First-principles data

With HSE, we obtain for the (100) surface of KAu3Sn3 in Pmmn (11.6 Å film) a DOS near E$_F$ (about ±0.2 eV) of 0.311 states/eV per atom. With PET-OMat-S (machine-learned potential), we obtain for an indium atom occupying a silicon lattice site ($\mathrm{In_{Si}}$) in CaRhSi in P4/nmm (1 in 8) an energy of substitution of 0.96 eV. Calculations on a neutral As-on-P antisite (site 2 of 7) in In5Al3P7As in R3m (64-atom cell, from the pure elements) with r2SCAN-L (remark: doubtful: it includes the strain energy of another functional's geometry) yield a formation enthalpy of 0.21 eV. With HSE, we obtain for a tin atom occupying a vanadium lattice site ($\mathrm{Sn_{V}}$) in strontium orthovanadate in R-3m (25% Sn) (remark: doubtful: the cell's symmetry or starting geometry may have kept it from a lower structure) a calculated highest occupied to lowest unoccupied eigenvalue gap of 0.000 eV and a maximum local spin moment of 0.317 Bohr magnetons.